Computed values

## c-In2O3, vanadium at the In position, on In bonded to 6 O at 2.19 Å on average, magnetization 0 μB per cell at charge +2 and 1 μB per cell at charge +1
HISS results
remark: such barriers missed their lab check, and real ones can be far lower
classical electron capture barrier at charge +2 from the configuration coordinate diagram: 0.06 eV
Marcus barrier for electron capture in charge state +2: 0.10 eV

## amorphous mixed oxide of indium, gallium and zinc in the atomic proportions 1:1:2, O atom (bonded to 1 Ga and 2 Zn; 1.91 Å from the defect) at interstitial H (charge -1; as a hydroxyl; nearest metals Zn at 2.3 Å, In at 2.5 Å, In at 2.8 Å, Zn at 2.8 Å and Ga at 3.1 Å)
r²SCAN results
remark: such values missed their lab check; a learned potential made the glass; it may ionize in a larger cell; metals trap two of the electrons, and in HSE06 such forms are almost never as stable as charge +1; includes a lasting rearrangement of the glass
NQCC C_Q for ¹⁷O: 3.49 MHz
quadrupolar asymmetry: 0.37

## lone copper atom on a free-standing one-layer 1T-HfSe2 membrane with one missing Se atom in the top face
HSE06+rVV10 on r²SCAN+rVV10 geometries results
remark: not checked against measurements
activation energy for passing through the sheet from above, starting from the landing site: 1.16 eV
through-layer migration barrier for an atom landing on the lower face, relative to its landing site: 0.42 eV

## gas-phase reaction GaMe(NMe2)2 → GaMe(NMe2) + NMe2
a collision-limit estimate on ωB97M(2)//PBE0-D3(BJ) results
remark: not checked against measurements
log10 of the upper limit to the high-pressure-limit rate constant (s⁻¹) at 200 °C: -15.7
log10 of the upper limit to the high-pressure-limit rate constant (s⁻¹) at 300 °C: -9.6
log10 of the upper limit to the high-pressure-limit rate constant (s⁻¹) at 400 °C: -5.3

## Ge-doped monoclinic Hf0.5Zr0.5O2 (P21/c) with 6.25% of cation sites substituted, in-plane lattice fixed to the polar phase's (001) plane at +3% biaxial strain, most stable orientation of this phase, one Hf15Zr15Ge2O64 special quasirandom structure
r²SCAN+rVV10 results
effective coordination number of O: 3.2
average first-shell bond length of O: 2.115 Å

## amorphous mixed oxide of indium, gallium and zinc in the atomic proportions 4:2:3, O atom (bonded to 2 In and 1 Zn; to 3 In and 1 Zn without the defect; 2.54 Å from the defect) at an O vacancy holding one H (charge +1; as H on metal; the missing O was bonded to 1 In, 1 Ga and 2 Zn; nearest metals Ga at 1.7 Å, Zn at 2.1 Å, In at 2.5 Å, Zn at 2.8 Å and Zn at 3.5 Å)
r²SCAN results
remark: not checked against measurements; a learned potential made the glass; without the cell's charged background, about 0.2 eV higher per unit of positive charge; with the core hole its sign may differ
O 1s binding energy shift in the initial-state approximation, relative to the O mean in the pristine film: 0.51 eV
initial-state oxygen 1s core-electron binding energy minus that of the same atom without the defect: 0.00 eV

## gaseous Zr(MeCp)(OMe), name: methoxo(methylcyclopentadienyl)zirconium
ωB97M-V//ωB97X-D3(BJ) results
remark: a ground state's spin is unsure
anion relaxation energy (E_relaxed − E_neutral geometry): -0.30 eV

## zinc-blende GaAs [F-43m], H on As's site
HSE results
remark: spin-orbit coupling matters here, and is left out; a charge may not be stable
(0/-2) defect level above the top of the valence band: 1.08 eV
(0/-2) defect level below the bottom of the conduction band: 0.27 eV

## two-atom system of uncharged Sc and Ru in free space, pair energy minus the sum of the isolated-atom energies, lowest state found
scalar-relativistic Hartree-Fock results
remark: not checked against measurements
interaction energy at a separation of 0.6 Å: 914.6 eV
interaction energy at a separation of 0.7 Å: 532.4 eV
interaction energy at a separation of 0.8 Å: 305.2 eV
interaction energy at a separation of 0.9 Å: 178.9 eV
interaction energy at a separation of 1 Å: 107.7 eV
interaction energy at a separation of 1.1 Å: 65.93 eV

## Sc in place of Al paired with a vacancy of N at the 180° domain wall on (21-30) in wurtzite AlN, an IDB* with a kink every 2½ cells, whose step moves those kinks, charge +1, defect at (0.333, 0.667, 0) and (-0.333, 0.333, 0) of the non-polar parent's cell, one defect per 82 Å² of wall
HSE06 on r²SCAN+rVV10 geometries results
remark: not checked against measurements
total barrier to moving the same area of domain wall with no defect present: 1.011 eV

## GaP, W at the Ga position (W_Ga), charge state +1, 2 unpaired electrons, free-carrier scattering neglected, defect concentration 1 × 10²⁰ cm⁻³
PBEsol (partly with r²SCAN force constants) + T-matrix and Boltzmann transport results
remark: the same calculation in r2SCAN missed its lab check on dopants that give free carriers; leaves out scattering by the defect's spin or reorientation; from a small supercell, whose images affect the defect strongly
lattice thermal conductivity κ_L at 300 K in the mass-only approximation for defect scattering: 35.7 W/(m K)

## isolated slab of 6 cation layers cleaved from bulk brookite TiO2 parallel to (100), planes indexed using lattice constants 9.2, 5.4, 5.1 Å, after adsorption of 1 HCl on each face of the 28 Å² cell
r²SCAN+rVV10 results
remark: not checked against measurements; sensitive to the arrangement of H; the k-mesh can miss a band edge
ionisation energy I (mean of top and bottom faces): 8.46 eV
mean electron affinity of the two faces: 5.79 eV
calculated band-gap energy (counting any surface states): 2.68 eV

## pristine copper (111) substrate, N atom (bonded to 2 O) of intact adsorbed NO2, surface coverage 1.14 nm⁻²
r²SCAN+rVV10 results
d(N–O): 1.25 Å
height z (z = 0 at the top heavy atom of the adsorbate-free surface): 2.7 Å

## amorphous HfO2 surface with an OH density of 6.7 nm⁻², tetrakis(dimethylamido)hafnium adsorbed on a full inhibitor layer of trimethoxy(propyl)silane (bound by Si(nPr)(OMe)3 + H* → SiC5H13O2* + CH4O; 2.5 per nm²), 1.19 nm² surface unit cell, gas-phase pressure of 10 Pa
transition-state theory on rev-vdW-DF2//r²SCAN+rVV10 results
remark: not checked against measurements; one patch of a glass that a learned potential made; with estimated vibrations
log10 of the equilibrium fractional coverage by the intact molecule at 250 °C, ignoring reactions: -10.5

## tin–nitrogen-vacancy complex, with tin on the boron sublattice, in a free-standing hexagonal BN monolayer
HSE results
remark: such sites, shapes and spins missed their lab check
total spin magnetisation (q = -1): 1 Bohr magnetons
nearest-neighbor Sn–N distance in charge state -1: 2.11 Å
Bader partial charge on the Sn atom, cell charge -1: 0.91 e

## amorphous WO3 with 4.1 × 10¹⁴ OH/cm² (model of W native oxide), inhibitor layer of acetic acid (bound by AcOH + OH* → C2H3O2* + H2O), in-plane cell area 1.46 nm²
rev-vdW-DF2//r²SCAN+rVV10 results
remark: r2SCAN+rVV10 missed its lab check on layers' densities and losses; another form might fill its gaps; one patch of a glass that a learned potential made
saturation coverage θ_sat (filled until no sites remain or further molecules gain over 0.5 eV less than the first): 2.7 molecules per nm²

## amorphous mixed oxide of indium, gallium and zinc in the atomic proportions 1:3:6, Zn atom (bonded to 4 O and 1 H; to 4 O without the defect; 2.22 Å from the defect) at an O vacancy holding one H (charge -1; as H on metal; the missing O was bonded to 2 Ga and 2 Zn; nearest metals Ga at 1.3 Å, Zn at 1.8 Å, Zn at 2.0 Å, Zn at 3.1 Å and Ga at 3.6 Å)
r²SCAN results
remark: such values missed their lab check; a learned potential made the glass; metals trap two of the electrons, and in HSE06 such forms are almost never as stable as charge +1; includes a lasting rearrangement of the glass
⁶⁷Zn NQCC (C_Q): 21.6 MHz
quadrupolar asymmetry: 0.72

## 4H-SiC [P63mc, hexagonal], Au at the Si position (Au_Si), Wyckoff 2b site, 4-fold coordinated by C, mean neighbour distance 1.89 Å
r²SCAN results
remark: the spin is unsure
unpaired electron number in the q = +2 state: 1
unpaired electron number in the q = +1 state: 2
unpaired electron number in the q = 0 state: 3
unpaired electron number in the q = -1 state: 2
unpaired electron number in the q = -2 state: 1
unpaired electron number in the q = -3 state: 0.0

## perovskite-phase BaTiO3, (110) film clamped to the lattice of SrRuO3, space group Amm2
HSE06 on r²SCAN+rVV10 geometries results
remark: not checked against measurements
calculated band-gap energy: 3.55 eV

## atomic oxygen adsorbed on rhodium (111)
rev-vdW-DF2 results
smallest bond length between O of the adsorbate and Rh of the surface: 1.98 Å

## molecular O2 at an interstitial site in a-InGaZnO4, site: beside a void, species at charge 0: triplet O2, metal bonds: In at 2.63 Å for one O and none for the other, Fermi level: CBM, reference: O2 gas
HSE results
remark: a learned potential made the glass; not checked against measurements, and a related check on crystals missed; without dispersion; one site in one model
energy of formation for charge state 0: 0.57 eV
energy of formation for charge state -1: 0.39 eV
energy of formation for charge state -2: -0.08 eV

## antiferrodistortive TiSrO3, vacancy-H pair (Va_Sr–H_i), defect charge of -1
r²SCAN results
remark: such values missed their lab check
initial-state O 1s core-level binding energy shift relative to the pristine crystal for an atom 1.7 Å from the defect center: 1.02 eV
O 1s binding-energy shift from the defect-free crystal in the initial-state approximation (average of 4 atoms 2.7 Å from the defect center): 0.04 eV
initial-state O 1s core-level binding energy shift relative to the pristine crystal for an atom 2.8 Å from the defect center: 0.12 eV
initial-state O 1s core-level binding energy shift relative to the pristine crystal for an atom 2.9 Å from the defect center: 0.07 eV
O 1s binding-energy shift from the defect-free crystal in the initial-state approximation (average of 4 atoms 3.2 Å from the defect center): 0.05 eV
initial-state O 1s core-level binding energy shift relative to the pristine crystal for an atom 3.6 Å from the defect center: 0.07 eV

## gas-phase dissociation HfCp2F⁻ → HfCp2⁻ + F
ωB97M-V//ωB97X-D3(BJ) results
remark: not checked against measurements
energy of dissociation at 0 K: 6.91 eV

## beta-Ga2O3 [C2/m, monoclinic], Sn at the Ga position (Sn_Ga), octahedrally coordinated Ga site, q = +1, defect density 1e20 cm⁻³, without phonon-carrier scattering
PBEsol (partly with r²SCAN force constants) + T-matrix and Boltzmann transport results
remark: the same calculation in r2SCAN missed its lab check on dopants that give free carriers; the longest shear waves are probably too slow
mean rate of pure mass-difference scattering of phonons by defects at 1 THz: 0.050 ns⁻¹

## the reaction CH2ICHO* → CH2ICO* + H* on Ru(0001)
harmonic transition-state theory on RPBE//rev-vdW-DF2 results
remark: a reactant or product has no intact minimum; further bonds break past the saddle
log10 of the forward rate constant in s⁻¹ at 200 °C: 13.0
log10 of the forward rate constant in s⁻¹ at 300 °C: 13.1
log10 of the forward rate constant in s⁻¹ at 400 °C: 13.1
base-10 logarithm of the reactive sticking coefficient at 300 °C: -0.5

## two-atom system of uncharged Cl and Xe in free space, lowest-energy state found, separate α and β spatial orbitals
scalar-relativistic r²SCAN results
S² expectation value at an internuclear distance of 1.2 Å: 0.75
S² expectation value at an internuclear distance of 1.3 Å: 0.75
S² expectation value at an internuclear distance of 1.4 Å: 0.75
S² expectation value at an internuclear distance of 1.5 Å: 0.75
S² expectation value at an internuclear distance of 1.6 Å: 0.75
S² expectation value at an internuclear distance of 1.8 Å: 0.75

## pristine C54 TiSi2(001), C atom (in C4F5; bonded to F and 2 C) of reacted octafluorocyclobutane (split into F (on Ti), C4F5 (on Ti) and 2 × F (on Si and Ti)), surface coverage 0.64 nm⁻²
r²SCAN ΔSCF on r²SCAN+rVV10 geometries results
remark: not checked against measurements; the thin slab distorts; the surface is metastable, as it has a lower form; other products may be lower
core-level C 1s binding-energy shift (relative to C bonded to 2 F and 2 C in gaseous C4F8, after adding the adsorbate-free surface's work function): -7.38 eV
initial-state part of the C 1s shift (relative to C bonded to 2 F and 2 C in gaseous C4F8, after adding the adsorbate-free surface's work function): -4.05 eV
final-state (screening) part of the C 1s shift (relative to C bonded to 2 F and 2 C in gaseous C4F8, after adding the adsorbate-free surface's work function): -3.33 eV

## W(110) slab with a N(CH3)2 adsorbate layer, slab cell with a surface area of 1.14 nm²
r²SCAN+rVV10//rev-vdW-DF2 results
remark: lies above a mixture of thinner and denser layers in rev-vdW-DF2
average formation energy ΔE_form per adsorbed species at 4.4 adsorbates/nm², with gaseous CH4, NH3 and H2 as references: 0.86 eV

## gas-phase reaction WBr4 + NH3 → WBr3(NH2) + HBr
ωB97M(2)//PBE0-D3(BJ) results
remark: not checked against measurements; the barrier from the reactants' complex may be much higher
enthalpy of activation, ΔH‡, at T = 298 K for a single step, with separated reactants as the zero of enthalpy: 57.4 kJ mol⁻¹

## Al0.75Sc0.25N (wurtzite), Y content 16.7% of cation sites, film orientation (0001), 0% biaxial strain, single quasi-random Al28Sc12Y8N48 supercell, mono-domain
r²SCAN+rVV10 results
clamped-ion piezoelectric coefficient e33: -0.50 C/m2
e33 − e33^(0), with e33^(0) the clamped-ion term: 3.04 C/m2
clamped-ion elastic constant C33: 339 GPa

## low-cristobalite SiO2(101) surface with 4.9 Cl per 100 Å², etch step (*O)3SiCl + HF(g) + HF(g) → (*O)3SiF + HCl(g) + HF(g) (HF replacing Cl, with a second HF as the proton's relay), A_cell = 1.63 nm²
HSE06-D3(BJ)//r²SCAN+rVV10 results
remark: not checked against measurements
simultaneous adsorption energy of both reactant molecules (below zero when bound): -0.50 eV
reaction energy from separated reactants to separated products: -0.42 eV
reaction energy before product desorption (relative to isolated reactants): -0.89 eV
ΔE_des for removal of both gas-phase products: 0.48 eV

## dissociative electron capture by gaseous GeH2Cl to give GeHCl + H⁻
ωB97M-V//ωB97X-D3(BJ) results
remark: not checked against measurements
thermochemical threshold at 0 K: 1.08 eV